Computed values

In₄GaSbAs₄ [Imm2, #44] / GGA-PBE (remark: doubtful: it includes the strain energy of another functional's geometry) / formation energy referenced to the Imm2 phases of In₄GaSb₅ and In₄GaAs₅: 1.714 meV per atom